Calculated properties

With DFT (PBE), we obtain for TiNb₂CN₂ (#107) a calculated energy gap of 0.00 eV.